DFT results

Ru (space group P63/mmc), in shear on (11-22) along [11-2-3], other stresses relaxed | r2SCAN | volumetric strain at a shear strain of 19.2% 2.8 % | volumetric strain at a shear strain of 21% 3.1 %
Cu (space group Fm-3m), in uniaxial strain normal to (100), lateral lattice held | r2SCAN | volume change at 1.2% tensile strain 1.2 % | volume change at 3% tensile strain 3.0 % | volume change at 6% tensile strain 6.0 % | volume change at 9% tensile strain 9.0 % | volume change at 12% tensile strain 12.0 % | volume change at 15% tensile strain 15.0 %
WSi2 (space group I4/mmm), C11b structure, in tension along [101], other stresses relaxed | r2SCAN (remark: past the first instability in r2SCAN) | volume change at 12.5% tensile strain 8.7 % | volume change at 15% tensile strain 10.3 % | volume change at 17.5% tensile strain 11.9 %
nickel (Ni) (space group Fm-3m), (111)[11-2] shear loading, all other σij = 0 | PBEsol | volumetric strain at a shear strain of 15.8% 0.6 % | volumetric strain at a shear strain of 17.5% 0.6 %
TiN (space group Fm-3m), in shear on (111) along [-1-12], other stresses relaxed | r2SCAN | volumetric strain at a shear strain of 1.4% 0.0 % | volumetric strain at a shear strain of 3.5% 0.1 % | volumetric strain at a shear strain of 7% 0.4 % | volumetric strain at a shear strain of 10.5% 0.9 % | volumetric strain at a shear strain of 14% 1.6 %
aluminum nitride (AlN) (space group P63mc), ordered substitutional alloy with Ge occupying 1/8 of the Al sites, wurtzite, charge-neutral Al7GeN8 supercell, space group P3m1, uniaxial tension along [0001], other stress components relaxed | r2SCAN (remark: run without spin, though a magnetic state lies lower at the highest stress) | volume change at 13.8% tensile strain 9.6 % | volume change at 14.4% tensile strain 10.3 % | volume change at 14.7% tensile strain 11.6 %
titanium disilicide (TiSi2) (space group Fddd), C54 structure, axes b < a < c, in biaxial tension in (001), equal strains in the plane, free along its normal | r2SCAN | ΔV/V0 at 0.8% biaxial strain 1.4 % | ΔV/V0 at 2% biaxial strain 3.6 % | ΔV/V0 at 4% biaxial strain 7.1 % | ΔV/V0 at 6% biaxial strain 10.6 % | ΔV/V0 at 8% biaxial strain 14.2 % | ΔV/V0 at 10% biaxial strain 17.8 %
iridium (Ir) (space group Fm-3m), shear plane (111), shear direction [11-2], constant isotropic confining pressure 4 GPa, all other stresses relaxed, stress and strain zeroed after pressurization | r2SCAN | volumetric strain at a shear strain of 1.4% 0.0 % | volumetric strain at a shear strain of 3.5% 0.1 % | volumetric strain at a shear strain of 7% 0.3 % | volumetric strain at a shear strain of 10.5% 0.6 %
molybdenum phosphide (MoP) (space group P-6m2), WC prototype, [10-10] tensile loading, all other stresses zero | r2SCAN | volume change at 1% tensile strain 0.5 % | volume change at 2.5% tensile strain 1.3 % | volume change at 5% tensile strain 2.7 % | volume change at 7.5% tensile strain 4.0 % | volume change at 10% tensile strain 5.3 % | volume change at 12.5% tensile strain 6.6 %
SiO2 (space group P3121), α-quartz structure, in hydrostatic tension | r2SCAN (remark: the structure may change to another form before the highest stress; past the peak, where the crystal may have given way) | volumetric strain at 19% mean normal strain 68.5 %
lithium tantalate (LiTaO3) (space group R3c), LiNbO3 prototype, [0001] compression, all other stresses zero | r2SCAN | (V − V0)/V0 at 0.8% strain in compression -0.3 % | (V − V0)/V0 at 2% strain in compression -0.8 % | (V − V0)/V0 at 4% strain in compression -1.6 % | (V − V0)/V0 at 6% strain in compression -2.4 % | (V − V0)/V0 at 8% strain in compression -3.2 % | (V − V0)/V0 at 10% strain in compression -4.0 %
palladium (Pd) (space group Fm-3m), (111)[11-2] shear loading, all other σij = 0 | r2SCAN (remark: a lower, probably false magnetic state was set aside) | volumetric strain at a shear strain of 1.4% 0.0 % | volumetric strain at a shear strain of 3.5% 0.0 % | volumetric strain at a shear strain of 5.2% 0.1 % | volumetric strain at a shear strain of 7% 0.1 % | volumetric strain at a shear strain of 10.5% 0.2 % | volumetric strain at a shear strain of 14% 0.3 %
silicon (Si) (space group Fd-3m), ordered substitutional alloy with B occupying 1/8 of the Si sites, Si7B (P-43m), uncharged cell, stretched in the [111] direction with all other strains free to relax | r2SCAN | volume change at 1% tensile strain 0.5 % | volume change at 2.5% tensile strain 1.2 % | volume change at 5% tensile strain 2.3 % | volume change at 7.5% tensile strain 3.8 % | volume change at 10% tensile strain 5.4 % | volume change at 12.5% tensile strain 7.2 %
alumina (Al2O3) (space group R-3c), corundum structure, uniaxial strain perpendicular to (10-10), in-plane lattice parameters fixed | r2SCAN | volume change at 1.2% tensile strain 1.2 % | volume change at 3% tensile strain 3.0 % | volume change at 6% tensile strain 6.0 % | volume change at 9% tensile strain 9.0 % | volume change at 12% tensile strain 12.0 % | volume change at 13.4% tensile strain 13.4 %
gallium oxide (Ga2O3) (space group C2/m), β-gallia-type structure, axes b < c < a, β = 104°, in hydrostatic tension | r2SCAN | volumetric strain at 0.8% mean normal strain 2.4 % | volumetric strain at 2% mean normal strain 6.1 % | volumetric strain at 3% mean normal strain 9.3 %
boron nitride (BN) (space group F-43m), (111)[11-2] shear loading, all other σij = 0 | r2SCAN | volumetric strain at a shear strain of 1.4% 0.0 % | volumetric strain at a shear strain of 3.5% 0.0 % | volumetric strain at a shear strain of 7% 0.1 % | volumetric strain at a shear strain of 10.5% 0.2 % | volumetric strain at a shear strain of 14% 0.3 % | volumetric strain at a shear strain of 17.5% 0.4 %
tantalum trialuminide (TaAl3) (space group I4/mmm), D022 structure, in shear on (010) along [100], other stresses relaxed | r2SCAN | volumetric strain at a shear strain of 1.4% 0.0 % | volumetric strain at a shear strain of 3.5% 0.1 % | volumetric strain at a shear strain of 7% 0.6 % | volumetric strain at a shear strain of 10.5% 1.3 % | volumetric strain at a shear strain of 14% 2.2 % | volumetric strain at a shear strain of 17.5% 3.4 %
iron (Fe) (space group Im-3m), (001)[100] shear loading, all other σij = 0 | PBEsol | volumetric strain at a shear strain of 18.4% 3.2 % | volumetric strain at a shear strain of 18.8% 3.3 % | volumetric strain at a shear strain of 19.2% 3.4 %
tungsten (W) (space group Im-3m), (112)[-1-11] shear loading, all other σij = 0 | r2SCAN | volumetric strain at a shear strain of 19.2% 1.3 % | volumetric strain at a shear strain of 21% 1.4 %
molybdenum (Mo) (space group Im-3m), (110)[1-10] shear loading, all other σij = 0 | r2SCAN | volumetric strain at a shear strain of 1.4% 0.0 % | volumetric strain at a shear strain of 3.5% 0.1 % | volumetric strain at a shear strain of 7% 0.2 % | volumetric strain at a shear strain of 10.5% 0.4 % | volumetric strain at a shear strain of 14% 0.7 % | volumetric strain at a shear strain of 15.8% 0.9 %
indium (In) (space group I4/mmm), body-centred tetragonal structure, in tension along [110], other stresses relaxed | r2SCAN (remark: in r2SCAN the structure is unstable, or nearly so, even before it's strained; past the peak, where the crystal may have given way) | volume change at 2.8% tensile strain 0.1 %
carbon (C) (space group Fd-3m), (111)[11-2] shear loading, all other σij = 0 | r2SCAN | volumetric strain at a shear strain of 1.4% 0.0 % | volumetric strain at a shear strain of 3.5% 0.0 % | volumetric strain at a shear strain of 7% 0.1 % | volumetric strain at a shear strain of 10.5% 0.3 % | volumetric strain at a shear strain of 14% 0.5 % | volumetric strain at a shear strain of 17.5% 0.7 %
hafnium oxide (HfO2) (space group P21/c), baddeleyite phase, a < b < c, β = 100°, uniaxial compression along [001], all other stress components relaxed | r2SCAN | (V − V0)/V0 at 0.8% strain in compression -0.5 % | (V − V0)/V0 at 2% strain in compression -1.3 % | (V − V0)/V0 at 4% strain in compression -2.6 % | (V − V0)/V0 at 6% strain in compression -4.0 % | (V − V0)/V0 at 8% strain in compression -5.4 % | (V − V0)/V0 at 10% strain in compression -6.9 %
gallium nitride (GaN) (space group P63mc), ordered substitutional alloy with Al occupying 1/8 of the Ga sites, wurtzite, charge-neutral Ga7AlN8 supercell, space group P3m1, (10-10)[-12-10] shear, other stress components relaxed | r2SCAN | volumetric strain at a shear strain of 1.4% 0.0 % | volumetric strain at a shear strain of 3.5% 0.0 % | volumetric strain at a shear strain of 7% -0.1 % | volumetric strain at a shear strain of 10.5% -0.3 % | volumetric strain at a shear strain of 14% -0.5 % | volumetric strain at a shear strain of 17.5% -0.9 %